Computed values

Calculations on a Sb atom occupying a Si lattice site (Sb_Si) (site 3 of 3) in MoSi3C4 in #156 (1 out of 12) with DFT-r2SCAN yield a density of electronic states g(E) within roughly 0.4 eV on either side of the Fermi level of 0.307 states/eV per atom.
With DFT-r2SCAN, we obtain for a Zr atom occupying a Ta lattice site (Zr_Ta) (site 2 of 2) in Hf2Ta2NbC5 in #8 (1 out of 6) a density of electronic states g(E) within roughly 0.4 eV on either side of the Fermi level of 0.251 states/eV per atom.